First-principles data

Calculations on a C atom (bonded to 2 H, and to O and Si of the surface) of intact adsorbed CH2 on (101) surface of α-cristobalite SiO$_2$ with a single-silanol density of 4.9 nm⁻² (0.61 nm⁻² coverage) with PBEsol ΔSCF on r2SCAN+rVV10 geometries (remark: not checked against measurements; at best metastable, as a reacted form is lower) yield a C 1s binding energy shift relative to C bonded to 4 H in gas-phase CH$_4$ of 0.46 eV.